LDA run on 1T-SnSSe finished: harmonic mean of the directional hole effective masses = 0.618 m_0, polycrystalline shear modulus in the Voigt-Reuss-Hill approximation = 21.83 GPa, Young's modulus (Voigt–Reuss–Hill average) = 55.06 GPa, elastic stiffness constant C11 = 121.2 GPa, elastic stiffness constant C12 = 35.64 GPa